Calculated properties

## a-InGaZnO4, Ga atom (bonded to 4 O; 3.47 Å from the defect) at an O vacancy (charge +2; the missing O was bonded to 1 In and 3 Zn; nearest metals Zn at 2.0 Å, Zn at 2.1 Å, In at 2.3 Å, Zn at 2.6 Å and In at 3.2 Å)
LAK on r2SCAN geometries results
remark: such values missed their lab check; a learned potential made the glass
nuclear quadrupole coupling constant C_Q of ⁷¹Ga: 13.8 MHz